Calculations on SnScCuSe2S (Cmcm) with r2SCAN meta-GGA yield a hole effective mass along [010] of 0.44 m₀, a hole effective mass along the a axis of 0.72 m₀ and a c-axis hole effective mass of 1.2 m₀.

Calculations on SnGaLa4O (Cmcm) with r2SCAN meta-GGA yield an electric field gradient V_zz at O of 2.94 ×10²¹ V/m², an asymmetry parameter η of the O EFG tensor of 0.02, a magnitude of C_Q(O) of 1.82 MHz and a highest O NQR frequency of 0.545 MHz.

Calculations on Sc7La (Fm-3m) with r2SCAN meta-GGA yield a logarithmic derivative of the magnetic moment with respect to volume of 0.79 and a bulk modulus B of 47.2 GPa.

With r2SCAN meta-GGA, we obtain for InIrCoTi (F-43m) a free-carrier plasma frequency of 3.14 eV, a √⟨v_F²⟩ of 4.08 ×10⁵ m/s and a ρ_0λ product of 21.3 ×10⁻¹⁶ Ω m².

With r2SCAN meta-GGA, we obtain for CoYSi3 (Cmmm) a calculated bandgap energy of 0.00 eV.

With r2SCAN meta-GGA, we obtain for Sc2Mg3Zr3 (Amm2) a ΔE_f of 0.07 eV/atom.

With r2SCAN+U, we obtain for Fe4CoMgO8 (R3m) a valence-band effective DOS at 300 K of 1.3e+20 per cm³, an energy offset ΔE to the next same-spin valence band of 0.43 eV and an energy offset to the valence-band maximum of the other spin channel of 0.78 eV.

Calculations on Ba2Pd5P4 (Fmmm) with r2SCAN meta-GGA yield an interband contribution to ε_2 at 3 eV of 6.4 and an interband contribution to ε_2 at 5 eV of 6.4.

With r2SCAN meta-GGA, we obtain for Mg2AgSn2 (Cmmm) (remark: elastically unstable) an elastic stiffness C44 of 14.7 GPa, an elastic stiffness C55 of 17.6 GPa and an elastic stiffness C66 of -18.8 GPa.

With r2SCAN meta-GGA, we obtain for PdHg (P213) a mean atoms-in-molecules (AIM) basin volume for Pd of 17.2 Å3 and a mean atoms-in-molecules (AIM) basin volume for Hg of 19.0 Å3.

With r2SCAN meta-GGA, we obtain for Ga2Pd8Hf (C2/m) a product of resistivity and electron mean free path along the least favourable axis of 18.6 ×10⁻¹⁶ Ω m².

With r2SCAN meta-GGA, we obtain for FeYSi2 (P2_1/m) a ΔE_f of -0.62 eV/atom.

Calculations on Cu2La2CaO6 (I4/mmm) with r2SCAN meta-GGA yield a volume per atom of 12.8 Å³ per atom.

Calculations on Al2Pt2NiFeTi2 (P-4m2) with r2SCAN meta-GGA yield a per-atom electron population of the occupied Pt(5d) states of 8.9, a platinum 5d band centre (filled states only, Fermi level at zero) of -4.75 eV, a per-atom electron population of the occupied Al(3p) states of 2.6 and an aluminum 3p band centre (filled states only, Fermi level at zero) of -3.96 eV.

Calculations on Pt4Mo (I4/m) with r2SCAN meta-GGA yield a bulk modulus K of 286 GPa.

Calculations on Ba3SrFe2O9 (P-3m1) with r2SCAN+U shifted to the HSE06 gap yield a calculated excess of the optical onset over the energy gap of 0.23 eV, a direct-transition absorption onset at α = 10 × 10⁴ cm⁻¹ of 2.04 eV, a 589 nm absorption coefficient due to k-conserving transitions of 29 per μm and a photovoltaic efficiency limit of a 0.5 μm film from direct optical transitions of 24.4 %.